First-principles data

DD-PBE0 run on KCN (Cc), at 2 GPa finished: E_onset (α = 10 μm⁻¹) = 10.25 eV, R at 589 nm = 3.414 %, real refractive index (589 nm) = 1.453, Im(ñ) at 589 nm = 0.000, real refractive index (193 nm) = 1.528, Im(ñ) at 193 nm = 0.000 [lab value: KCN (Fm-3m) at ambient pressure: refractive index 1.41 (single crystal, at 589 nm, 298 K)]
GW (G0W0@r2SCAN) run on InGaAl5Sb7 (R3m) finished: calculated minimum vertical band gap = 1.194 eV